Simulation summary

We ran r2SCAN on orthorhombic CoFeAs2 in Pmc21, No. 26 and found that its atomic volume is 13.7 Å³/atom.
We ran r²SCAN, with faces that a learned potential relaxed and DFT didn't on B2 nickel monoaluminide in Pm-3m, No. 221 and found that its 5 nm particle formation energy from slabs optimized with a machine learning potential rather than DFT is -0.489 eV atom⁻¹.